r2SCAN gives In2VTi (P4/mmm) a bulk elastic modulus of 92 GPa. r2SCAN gives La3NbO7 (Cmcm) a bulk elastic modulus of 129 GPa. r²SCAN+rVV10 gives NbBaRbS4 (P21/m) a bulk elastic modulus of 18 GPa. r²SCAN+rVV10 predicts that Ga2SbSe4 (P4/nnc) has a bulk elastic modulus of 27 GPa. r²SCAN+U predicts that trigonal Mn3B7O13F boracite has a bulk elastic modulus of 139 GPa. r²SCAN+rVV10 gives CrBiSe2 (R-3m) a bulk elastic modulus of 68 GPa. r2SCAN gives LaHfB4 (P6/mmm) a bulk elastic modulus of 180 GPa. r²SCAN+U gives In2TiO3 (Pnma) a bulk elastic modulus of 35 GPa. r2SCAN gives Zn(OH)2 (P212121) a bulk elastic modulus of 44 GPa. r2SCAN gives Pd3Rb2S4 (Fddd) a bulk elastic modulus of 26 GPa. r2SCAN gives Ca2CoRhN2 (Pmmm) a bulk elastic modulus of 112 GPa. r²SCAN+rVV10 gives GaTeF (Pm) a bulk elastic modulus of 27 GPa.